When the gas-phase ion-pair formation e⁻ + BaI2 → BaI⁺ + I⁻ + e⁻ is calculated with PBE0-D3(BJ)//ωB97X-D3(BJ) (remark: not checked against measurements), the thermodynamic threshold (T = 0 K) is 5.82 eV.

We ran B2GP-PLYP-D3(BJ)//ωB97X-D3(BJ) on the gas-phase DEA channel CH2FCN + e⁻ → CH2F + CN⁻ (parent molecule: fluoroacetonitrile) (remark: not checked against measurements) and found that its thermodynamic threshold (T = 0 K) is 1.07 eV.

When O⁻ production by DEA to gas-phase ZrO2 with ZrO as the neutral fragment is calculated with B2GP-PLYP-D3(BJ)//ωB97X-D3(BJ) (remark: not checked against measurements; a ground state's spin is unsure), the thermodynamic threshold (T = 0 K) is 5.15 eV.

When the gas-phase dissociative ionization e⁻ + AsH(OMe) → AsH⁺ + OCH3 + 2 e⁻ is calculated with CCSD(T)//ωB97X-D3(BJ) (remark: not checked against measurements), the thermodynamic threshold (T = 0 K) is 12.34 eV.

We ran ωB97M-V//ωB97X-D3(BJ) on the gas-phase dissociative ionization e⁻ + MoOBr4 → MoBr4 + O⁺ + 2 e⁻ (remark: not checked against measurements) and found that its thermodynamic threshold (T = 0 K) is 18.02 eV.

We ran r²SCAN-D4//ωB97X-D3(BJ) on the electron-attachment-induced fragmentation of vapor-phase V(O)H into VH⁻ and neutral O (remark: not checked against measurements) and found that its thermodynamic threshold (T = 0 K) is 6.02 eV.

When the gas-phase dissociative electron attachment e⁻ + AlCl2(NMe3) → AlCl2⁻ + NMe3 is calculated with B2GP-PLYP-D3(BJ)//ωB97X-D3(BJ) (remark: not checked against measurements), the thermodynamic threshold (T = 0 K) is -0.81 eV.

When the gas-phase dissociative ionization e⁻ + Si2H5Cl → SiH3SiHCl + H⁺ + 2 e⁻ (parent molecule: chlorodisilane) is calculated with PBE0-D3(BJ)//ωB97X-D3(BJ) (remark: not checked against measurements), the thermodynamic threshold (T = 0 K) is 17.19 eV.

When the electron-attachment-induced fragmentation of vapor-phase TaCl4(NH2) into TaCl3(NH2)⁻ and neutral Cl is calculated with PBE0-D3(BJ)//ωB97X-D3(BJ) (remark: not checked against measurements), the thermodynamic threshold (T = 0 K) is 2.69 eV.

When the gas-phase electron-impact dissociative ionization CF3CHFCHF2 + e⁻ → H⁺ + CHF2CFCF3 + 2e⁻ (parent molecule: 1,1,1,2,3,3-hexafluoropropane) is calculated with CCSD(T)//ωB97X-D3(BJ), the thermodynamic threshold (T = 0 K) is 17.96 eV.

We ran PBE0-D3(BJ)//ωB97X-D3(BJ) on the gas-phase dissociative electron attachment e⁻ + GeH3(tBu) → GeH2(tBu)⁻ + H (remark: not checked against measurements) and found that its thermodynamic threshold (T = 0 K) is 1.96 eV.

When the gas-phase dissociative electron attachment e⁻ + ScMe2 → ScMe⁻ + CH3 is calculated with B2GP-PLYP-D3(BJ)//ωB97X-D3(BJ) (remark: not checked against measurements), the thermodynamic threshold (T = 0 K) is 2.02 eV.

We ran B2GP-PLYP-D3(BJ)//ωB97X-D3(BJ) on the gas-phase dissociative electron attachment e⁻ + HfF3 → HfF2 + F⁻ (remark: not checked against measurements; the spin-orbit correction may lower a closed shell slightly too much) and found that its thermodynamic threshold (T = 0 K) is 3.34 eV.

We ran CCSD(T)//ωB97X-D3(BJ) on the gas-phase dissociative electron attachment e⁻ + BH2(OiPr) → BH2 + OiPr⁻ (remark: not checked against measurements) and found that its thermodynamic threshold (T = 0 K) is 4.28 eV.

We ran PBE0-D3(BJ)//ωB97X-D3(BJ) on the gas-phase dissociative electron attachment e⁻ + MoCpH(CO)3 → MoCpH(CO)2⁻ + CO (remark: not checked against measurements) and found that its thermodynamic threshold (T = 0 K) is 0.53 eV.

We ran ωB97M-V//ωB97X-D3(BJ) on the gas-phase dissociative ionization e⁻ + GeMe3(NEtMe) → GeMe2(NEtMe) + CH3⁺ + 2 e⁻ (remark: not checked against measurements) and found that its thermodynamic threshold (T = 0 K) is 13.02 eV.

When the gas-phase ion-pair formation e⁻ + InMe2(AsH3) → InMe(AsH3)⁺ + CH3⁻ + e⁻ is calculated with PBE0-D3(BJ)//ωB97X-D3(BJ) (remark: not checked against measurements), the thermodynamic threshold (T = 0 K) is 8.03 eV.

When the gas-phase dissociative ionization e⁻ + W(OMe)2 → W(OMe) + OCH3⁺ (rearranged) + 2 e⁻ is calculated with ωB97M-V//ωB97X-D3(BJ) (remark: not checked against measurements; a ground state's spin is unsure), the thermodynamic threshold (T = 0 K) is 12.34 eV.

When the gas-phase electron-impact dissociative ionization SnBrI + e⁻ → Br⁺ + SnI + 2e⁻ is calculated with ωB97M-V//ωB97X-D3(BJ) (remark: not checked against measurements), the thermodynamic threshold (T = 0 K) is 14.89 eV.

When the gas-phase dissociative electron attachment e⁻ + GaCl2(OMe) → GaCl2 + OCH3⁻ is calculated with B2GP-PLYP-D3(BJ)//ωB97X-D3(BJ) (remark: not checked against measurements), the thermodynamic threshold (T = 0 K) is 2.20 eV.

When the CuCl⁺ + PH3 + 2e⁻ channel in electron ionization of gas-phase CuCl(PH3) is calculated with CCSD(T)//ωB97X-D3(BJ) (remark: not checked against measurements), the thermodynamic threshold (T = 0 K) is 11.98 eV.

We ran CCSD(T)//ωB97X-D3(BJ) on the electron-attachment-induced fragmentation of vapor-phase LuI2 into LuI⁻ and neutral I (remark: not checked against measurements; includes a large, rough spin-orbit shift) and found that its thermodynamic threshold (T = 0 K) is 2.47 eV.

We ran r²SCAN-D4//ωB97X-D3(BJ) on the gas-phase dissociative electron attachment e⁻ + MgH(iPr) → MgH⁻ + iPr (remark: not checked against measurements) and found that its thermodynamic threshold (T = 0 K) is 1.11 eV.

When the gas-phase electron-impact dissociative ionization BH2(OH) + e⁻ → H⁺ + BH(OH) + 2e⁻ is calculated with CCSD(T)//ωB97X-D3(BJ) (remark: not checked against measurements), the thermodynamic threshold (T = 0 K) is 18.03 eV.

When the gas-phase dissociative ionization e⁻ + GeEt2 → GeEt + C2H5⁺ + 2 e⁻ is calculated with B2GP-PLYP-D3(BJ)//ωB97X-D3(BJ) (remark: not checked against measurements), the thermodynamic threshold (T = 0 K) is 10.61 eV.

When the gas-phase dissociative electron attachment e⁻ + GaF3(OMe2) → GaF3⁻ + Me2O is calculated with B2GP-PLYP-D3(BJ)//ωB97X-D3(BJ) (remark: not checked against measurements), the thermodynamic threshold (T = 0 K) is -0.46 eV.

When the gas-phase dissociative electron attachment e⁻ + Fe(CO)2(NO)2 → Fe(CO)(NO)2⁻ + CO is calculated with B2GP-PLYP-D3(BJ)//ωB97X-D3(BJ) (remark: not checked against measurements), the thermodynamic threshold (T = 0 K) is -0.24 eV.

When the gas-phase ion-pair formation e⁻ + ReS → Re⁺ + S⁻ + e⁻ is calculated with CCSD(T)//ωB97X-D3(BJ) (remark: not checked against measurements; a ground state's spin is unsure), the thermodynamic threshold (T = 0 K) is 9.27 eV.

We ran B2GP-PLYP-D3(BJ)//ωB97X-D3(BJ) on the electron-attachment-induced fragmentation of vapor-phase AsClBr into AsCl⁻ and neutral Br (remark: not checked against measurements) and found that its thermodynamic threshold (T = 0 K) is 1.35 eV.

When the gas-phase dissociative ionization e⁻ + dmae → (CH3)2NCH2CHO⁺ + H + 2 e⁻ (parent molecule: 2-dimethylaminoethoxyl radical) is calculated with CCSD(T)//ωB97X-D3(BJ) (remark: not checked against measurements), the thermodynamic threshold (T = 0 K) is 8.64 eV.

When the I⁻ + ZrCl2⁺ ion-pair channel of gas-phase ZrCl2I under electron impact is calculated with ωB97M-V//ωB97X-D3(BJ) (remark: not checked against measurements), the thermodynamic threshold (T = 0 K) is 7.96 eV.

When the F⁻ + SiF(NH2)⁺ ion-pair channel of gas-phase SiF2(NH2) under electron impact is calculated with B2GP-PLYP-D3(BJ)//ωB97X-D3(BJ) (remark: not checked against measurements), the thermodynamic threshold (T = 0 K) is 10.41 eV.